DFT results

When ε-Cu3Sn(100) (space group Pmmn, No. 59) (4.3-Å-thick slab) is calculated with PBEsol, the surface formation energy is 1.09 J/m^2.
We ran PBEsol on Au4Ag(001) (space group C2/m, No. 12) (18.4-Å-thick slab) and found that its vacuum work function is 5.06 eV.
We ran rSCAN on CuPt-ordered InAlP2(11-20) (8.0-Å-thick slab) and found that its ionization energy is 5.84 eV.
When a (110) slab of ruthenium aluminide (~11 Å thick) is calculated with r²SCAN, the average DOS within approximately ±0.2 eV of the Fermi level is 0.935 states/eV per atom.
When the neutral point defect Vac_Be (next to 3 P) in K2Be2AsP (space group P-6m2, No. 187) (24-atom cell, μ_i = μ_i(pure element)) is calculated with TPSS (remark: doubtful: it includes the strain energy of another functional's geometry), the E_form is 2.08 eV.
When Hf2TiN3 (space group Immm, No. 71) is calculated with vdW-DF2, the average DOS within approximately ±0.2 eV of the Fermi level is 0.384 states/eV per atom.
We ran PBEsol on a neutral As vacancy in In2NAs (space group R3m) (52-atom cell) and found that its average outward displacement of the defect's nearest neighbors is -0.205 Å and its max. displacement of host atoms is 0.482 Å.
We ran PBEsol on B2NP (space group R3m, No. 160) (remark: doubtful: the gap is so narrow that the bands may be crossed or inverted) and found that its calculated bandgap is 0.06 eV.
We ran r²SCAN on the point defect Br_S (site 2 of 3) in Pb7S6Se (space group R-3m, No. 166) (5.56% Br-doped) and found that its unit cell dimension a is 4.263 Å, its lattice constant c is 72.97 Å, its mean dopant-site bond length (CN = 6) is 3.212 Å and its volumetric strain based on volume per atom is 1.298 %.
When the point defect Sb_Se (site 3 of 3) in Sn4Se7S (space group P3m1, No. 156) (1-in-21 replacement) is calculated with r2SCAN+D3(BJ), the unit cell dimension a is 7.678 Å, the lattice constant c is 6.048 Å, the mean dopant-site bond length (CN = 3) is 2.900 Å and the volumetric strain based on volume per atom is -0.499 %.
When GaSe (space group P63/mmc) is calculated with MS2 (remark: doubtful: it includes the strain energy of another functional's geometry), the formation energy from the elements is -0.34 eV atom⁻¹. In the lab, GaSe (phase not stated) shows a formation enthalpy of -158.99 kJ/mol (298 K).
When Pt3Ni4(100) (space group C2/m, No. 12) (5.3-Å-thick slab) is calculated with PBE, the average DOS within approximately ±0.2 eV of the Fermi level is 1.822 states/eV per atom, the degree of spin polarisation around E_F is -69.19 % and the largest local magnetic moment (spin contribution) is 0.867 μB.
When CsRbSnCl6 (space group F-43m, No. 216) is calculated with LDA (VWN), the effective mass of electrons is 0.49 m_0.
We ran PBE on Si substituting for Al (next to 8 Al and 4 Mo) in NbMoAl6 (space group P4/mmm) (1 in 24) and found that its unit cell dimension a is 3.831 Å, its lattice constant c is 8.485 Å, its mean dopant-site bond length (CN = 12) is 2.734 Å and its volumetric strain based on volume per atom is -0.109 %.
We ran AM05 on a neutral Ge-on-Sn antisite in GeSnO4 (space group Cmmm) (24-atom cell, from the pure elements) (remark: doubtful: it includes the strain energy of another functional's geometry) and found that its E_form is -0.01 eV.
We ran GLLB-SC on GeSiO4(110) (space group I41md, No. 109) (6.5-Å-thick slab) and found that its calculated bandgap is 5.36 eV.